## tetragonal InGaTe2 in P4/mmm, at 6 GPa
MVS results
density of states within about 0.2 eV of the Fermi level: 0.381 states/eV per atom